DFT results

Mg2C (dimagnesium carbide) (Fm-3m, No. 225)
functional: r2SCAN
ΔHf: 0.2 eV/atom

Li5CuI3Br3 (Cm, No. 8)
functional: r2SCAN+D4
ΔHf: -1.3 eV/atom

NbRuB (P-62m, No. 189)
functional: r2SCAN
ΔHf: -0.6 eV/atom

NHF6 (R3m, No. 160)
functional: r2SCAN+rVV10
ΔHf: -0.7 eV/atom

GeP (Fm-3m)
functional: PBEsol
ΔHf: 0.0 eV/atom
experiment: GeP (C2/m): formation enthalpy -21 kJ/mol (298.15 K)

RbPtTl (P2_1/m, No. 11)
functional: r2SCAN
ΔHf: -0.2 eV/atom

KCu4P2 (Cmmm, No. 65)
functional: r2SCAN
ΔHf: -0.2 eV/atom

NaBeF3 (sodium trifluoroberyllate) (R3, No. 146)
functional: r2SCAN+rVV10
ΔHf: -3.3 eV/atom

PbBr2 (lead(II) bromide) (P4_2/mnm, No. 136)
functional: r2SCAN
ΔHf: -1.0 eV/atom
experiment: PbBr2 (Pnma): formation enthalpy -66.24 kcal/mol (298 K)

NaSnS2 (R-3m, No. 166)
functional: r2SCAN
ΔHf: -0.8 eV/atom

HfGa5Al2B4 (P-3m1, No. 164)
functional: PBEsol
ΔHf: -0.2 eV/atom

BaN2 (barium pernitride) (C2/c, No. 15)
functional: r2SCAN+D3
ΔHf: -0.7 eV/atom
experiment: formation enthalpy -41 kcal/mol (298 K)

CaBeAs2 (I4/mmm, No. 139)
functional: r2SCAN
ΔHf: -0.8 eV/atom

PtBi2 (platinum dibismuthide) (Fm-3m, No. 225)
functional: r2SCAN
ΔHf: -0.2 eV/atom

ordered Hf0.5Ti0.5Ru (P4/mmm, No. 123)
functional: r2SCAN
ΔHf: -0.8 eV/atom

Sr2CdO2Cl2 (C2/m, No. 12)
functional: r2SCAN
ΔHf: -2.4 eV/atom

Y3Tc (Pnma, No. 62)
functional: r2SCAN
ΔHf: -0.1 eV/atom

La3ThO (Pm-3m, No. 221), no spin
functional: r2SCAN
ΔHf: -1.2 eV/atom

Y2NiC2 (I4/mmm, No. 139)
functional: r2SCAN
ΔHf: -0.3 eV/atom

La3PbH (Pm-3m, No. 221)
functional: PBEsol
ΔHf: -0.5 eV/atom

ZrNI (C2/c)
functional: r2SCAN+D4
ΔHf: -1.7 eV/atom

YbH2 (P-62m)
functional: r2SCAN
ΔHf: -0.7 eV/atom
experiment: YbH2 (Pnma): formation enthalpy -42.1 kcal/mol (298 K)

2H-zinc sulphide
functional: r2SCAN+rVV10
ΔHf: -1.0 eV/atom
experiment: ZnS (phase not stated): formation enthalpy -48.5 kcal/mol (298 K)

Tl2HfCl6 (thallium hafnium chloride) (Fm-3m, No. 225)
functional: r2SCAN
ΔHf: -1.8 eV/atom